Calculated properties

Task: estimate the r²SCAN+rVV10 result for an aluminum-for-molybdenum substitution in MoP₂ [Cmc2₁] (site fraction 1/12).
Answer: electronic density of states near the Fermi level (within about 0.4 eV) 0.204 states/eV per atom